Computed values

According to r2SCAN+D3(BJ), monoclinic P4S9 (P2_1/c) ([100] axis strained by +2%, remaining dimensions unchanged) (remark: doubtful) has an effective mass of electrons of 1.70 m_e.
According to GLLB-SC, HP1-SiS2 (uniaxial [001] strain of -3.6%) has a reciprocal of the direction-averaged inverse hole effective mass of 1.559 m_e.
According to HSE06+D3(BJ), monoclinic InSbS (C2/m) has an effective mass of electrons of 0.18 m_e.
According to DFT (PBEsol), CoCuSb (F-43m) (remark: without LO-TO splitting) has a highest-frequency Γ mode without LO–TO splitting of 232 cm^-1.
According to r2SCAN meta-GGA, trigonal Ru3TiCN3 (P3m1) has an electronic density of states near the Fermi level (within about 0.2 eV) of 0.753 states/eV per atom.
At the r2SCAN meta-GGA level, tetragonal Li4CaSr5 (P4/mmm) (at the lattice parameters of Sr5CaMg4) shows an average nearest-neighbor distance ⟨d_NN⟩ of 3.670 Å and an average distance from the Li site to its 8 nearest neighbors of 3.640 Å.
According to rVV10, orthorhombic MnCl2 (Cmc2_1) has a calculated density of 3.080 g/cc, an average nearest-neighbor distance ⟨d_NN⟩ of 2.547 Å, a cell parameter a of 3.693 Å, a lattice parameter b of 6.384 Å, a c-axis lattice parameter of 11.51 Å and an average distance from the Mn site to its 4 nearest neighbors of 2.547 Å. In the lab, MnCl2 (scacchite, R-3m) shows a density of 2.98 g/cm³ (specific gravity).
According to r2SCAN meta-GGA, monoclinic AuNaCaGeS4 (C2) (biaxially strained by -1.5% in the (010) plane) has a calculated smallest valence-to-conduction band gap at the same k-point of 2.010 eV.